Compound, Symmetry, Theory, Nearest neighbours (Al–Cl) [Å], Nearest neighbours (Bi–Te) [Å], Nearest neighbours (Bi–Br) [Å]
Bi2AlTe2BrCl4, C2/c, r²SCAN+rVV10, 2.14, 2.97, 3.21